Calculated properties

Q: What does PBEsol give for In3GaP3Sb (Pm)?
A: The arithmetic mean of the Voigt and Reuss shear moduli is 30.13 GPa, the E_VRH is 77.56 GPa, the Hill-averaged Poisson ratio is 0.287, the Vickers hardness HV from an empirical formula is 4.550 GPa, the vL (polycrystal) is 4.495 km/s and the speed of sound (shear waves, polycrystal) is 2.457 km/s.

Q: What does SevenNet-l3i5 (machine-learned potential) give for Bi1 Lu1 O4 (No. 15)?
A: The arithmetic mean of the Voigt and Reuss shear moduli is 50.53 GPa, the E_VRH is 132.1 GPa, the Hill-averaged Poisson ratio is 0.307, the vL (polycrystal) is 4.364 km/s, the speed of sound (shear waves, polycrystal) is 2.304 km/s and the Debye temperature from elastic constants is 325.9 K.

Q: What does PET-OMat-S (machine-learned potential) give for Al7 Ba2 Si1 (No. 115)?
A: The arithmetic mean of the Voigt and Reuss shear moduli is 25.55 GPa, the E_VRH is 65.87 GPa, the C11 is 76.68 GPa, the C12 is 33.08 GPa, the C13 is 42.30 GPa and the C33 is 81.22 GPa.

Task: estimate the PBEsol result for Cd2 S2 Se1 Sn1 (No. 156).
Answer: arithmetic mean of the Voigt and Reuss shear moduli 28.80 GPa, E_VRH 76.26 GPa, C11 109.5 GPa, C12 53.96 GPa, C13 55.17 GPa and C33 103.1 GPa

Q: What does PET-OMAD-S (machine-learned potential) give for Rb4 Sb2 Zn1 (No. 166)?
A: The arithmetic mean of the Voigt and Reuss shear moduli is 6.85 GPa, the E_VRH is 17.32 GPa, the C11 is 23.61 GPa, the C12 is 9.14 GPa, the C13 is 3.25 GPa and the C33 is 31.51 GPa.

Q: What does PET-MAD-S 1.6 (machine-learned potential) give for Ga2SeTe2 (Imm2)?
A: The arithmetic mean of the Voigt and Reuss shear moduli is 18.25 GPa, the E_VRH is 44.44 GPa, the Hill-averaged Poisson ratio is 0.217, the vL (polycrystal) is 3.103 km/s, the speed of sound (shear waves, polycrystal) is 1.865 km/s and the Debye temperature from elastic constants is 197.7 K.

Task: estimate the PET-MAD-S 1.6+D3(BJ) (machine-learned potential) result for Br1 Cl3 Fr6 H2 (No. 8).
Answer: arithmetic mean of the Voigt and Reuss shear moduli 5.94 GPa, E_VRH 15.46 GPa, ω_max(Γ) of the simulation cell 490.6 cm⁻¹, excess enthalpy over a mechanical mixture of P-3m1 Fr3HCl2 and P-3m1 Fr3HBr2 0.854 meV per atom, Hill-averaged Poisson ratio 0.302 and vL (polycrystal) 1.978 km/s

Q: What does PET-MAD-S 1.6 (machine-learned potential) give for Sc2BiSe (R-3m)?
A: The arithmetic mean of the Voigt and Reuss shear moduli is 38.40 GPa, the E_VRH is 95.76 GPa, the C11 is 108.3 GPa, the C12 is 29.86 GPa, the C13 is 47.50 GPa and the C33 is 102.2 GPa.

Task: estimate the GFN1-xTB (tight binding) result for Sn2Si3Ge3 (Cm).
Answer: arithmetic mean of the Voigt and Reuss shear moduli 31.52 GPa, E_VRH 82.91 GPa, ω_max(Γ) of the simulation cell 436.8 cm⁻¹, excess enthalpy over a mechanical mixture of Cm SnSi3 and Cm SnGe3 -112.3 meV per atom, Hill-averaged Poisson ratio 0.315 and Vickers hardness HV from an empirical formula 4.760 GPa

Task: estimate the PET-MAD-S 1.6 (machine-learned potential) result for Sc6BiSb2S3 (C2/m).
Answer: arithmetic mean of the Voigt and Reuss shear moduli 51.13 GPa, E_VRH 125.7 GPa, ω_max(Γ) of the simulation cell 282.6 cm⁻¹, excess enthalpy over a mechanical mixture of R-3m Sc2BiS and R-3m Sc2SbS 7.759 meV per atom, Hill-averaged Poisson ratio 0.229 and vL (polycrystal) 5.240 km/s

Task: estimate the PET-OMAD-S (machine-learned potential) result for Ag1 Pt4 Sr1 (No. 216).
Answer: arithmetic mean of the Voigt and Reuss shear moduli 65.66 GPa, E_VRH 172.2 GPa, C11 224.1 GPa, C12 116.1 GPa, C44 74.84 GPa and ω_max(Γ) of the simulation cell 233.5 cm⁻¹

Q: What does MACE-MPA-0 (machine-learned potential) give for Pb4 S3 Se3 Sn2 (No. 12)?
A: The arithmetic mean of the Voigt and Reuss shear moduli is 21.62 GPa, the E_VRH is 56.30 GPa, the Hill-averaged Poisson ratio is 0.302, the vL (polycrystal) is 3.319 km/s, the speed of sound (shear waves, polycrystal) is 1.767 km/s and the Debye temperature from elastic constants is 193.6 K.

Task: estimate the PET-MAD-S 1.6+D3(BJ) (machine-learned potential) result for Cd1 Cl6 Cs2 Sr1 (No. 225).
Answer: arithmetic mean of the Voigt and Reuss shear moduli 13.29 GPa, E_VRH 34.63 GPa, C11 57.66 GPa, C12 15.10 GPa, C44 9.60 GPa and Hill-averaged Poisson ratio 0.303

Task: estimate the Stillinger-Weber (force field) result for Hg2 Se1 Te3 Zn2 (No. 156).
Answer: arithmetic mean of the Voigt and Reuss shear moduli 17.92 GPa, E_VRH 47.92 GPa, C11 75.96 GPa, C12 38.18 GPa, C13 34.37 GPa and C33 75.27 GPa

Q: What does PET-OMAD-S (machine-learned potential) give for Mg2Pd3Sb (P-3m1)?
A: The arithmetic mean of the Voigt and Reuss shear moduli is 34.81 GPa, the E_VRH is 94.59 GPa, the C11 is 178.9 GPa, the C12 is 82.21 GPa, the C13 is 71.84 GPa and the C33 is 193.5 GPa.

Task: estimate the r²SCAN result for Ba4 Bi1 O10 Y3 (No. 1).
Answer: arithmetic mean of the Voigt and Reuss shear moduli 19.14 GPa, E_VRH 50.60 GPa, Hill-averaged Poisson ratio 0.322, vL (polycrystal) 3.695 km/s and speed of sound (shear waves, polycrystal) 1.893 km/s

Q: What does PET-MAD-S 1.6+D3(BJ) (machine-learned potential) give for Al4 Ga3 N7 (No. 160)?
A: The arithmetic mean of the Voigt and Reuss shear moduli is 123.1 GPa, the E_VRH is 305.7 GPa, the C11 is 399.4 GPa, the C12 is 113.5 GPa, the C13 is 77.23 GPa and the C33 is 438.3 GPa.

Q: What does LDA give for As1 Ba2 F2 Sb1 Zn2 (No. 99)?
A: The arithmetic mean of the Voigt and Reuss shear moduli is 26.04 GPa, the E_VRH is 68.32 GPa, the C11 is 115.6 GPa, the C12 is 36.56 GPa, the C13 is 45.16 GPa and the C33 is 70.61 GPa.

Task: estimate the PET-OMAD-S (machine-learned potential) result for Cd2 Mg1 Se3 (No. 164).
Answer: arithmetic mean of the Voigt and Reuss shear moduli 33.19 GPa, E_VRH 85.52 GPa, C11 110.6 GPa, C12 43.41 GPa, C13 48.19 GPa and C33 105.0 GPa

Q: What does PET-MAD-S 1.6 (machine-learned potential) give for Pt1 Sb1 Se1 (No. 31)?
A: The arithmetic mean of the Voigt and Reuss shear moduli is 23.11 GPa, the E_VRH is 64.03 GPa, the Hill-averaged Poisson ratio is 0.385, the vL (polycrystal) is 3.585 km/s, the speed of sound (shear waves, polycrystal) is 1.549 km/s and the Debye temperature from elastic constants is 183.9 K.

Q: What does MACE-MPA-0 (machine-learned potential) give for GaNbO4 (F-43m)?
A: The arithmetic mean of the Voigt and Reuss shear moduli is 16.21 GPa, the E_VRH is 45.45 GPa, the C11 is 90.49 GPa, the C12 is 71.00 GPa, the C44 is 22.79 GPa and the Hill-averaged Poisson ratio is 0.402.

Task: estimate the MACE-MPA-0 (machine-learned potential) result for Ga2 Pt2 Zn1 (No. 164).
Answer: arithmetic mean of the Voigt and Reuss shear moduli 42.24 GPa, E_VRH 114.5 GPa, C11 175.2 GPa, C12 93.94 GPa, C13 107.9 GPa and C33 231.8 GPa

Q: What does MACE-MPA-0+D3(BJ) (machine-learned potential) give for Al1 Cu2 In1 O1 Se3 (No. 1)?
A: The arithmetic mean of the Voigt and Reuss shear moduli is 20.05 GPa, the E_VRH is 54.34 GPa, the Hill-averaged Poisson ratio is 0.355, the vL (polycrystal) is 4.016 km/s, the speed of sound (shear waves, polycrystal) is 1.905 km/s and the Debye temperature from elastic constants is 236.7 K.

Q: What does rigid-ion Morse (force field) give for Ba1 Ca2 O5 Sr2 (No. 12)?
A: The arithmetic mean of the Voigt and Reuss shear moduli is 44.75 GPa, the E_VRH is 113.7 GPa, the ω_max(Γ) of the simulation cell is 492.2 cm⁻¹, the excess enthalpy over a mechanical mixture of C2/m BaSr4O5 and C2/m BaCa4O5 is 13.97 meV per atom, the Hill-averaged Poisson ratio is 0.270 and the vL (polycrystal) is 5.422 km/s.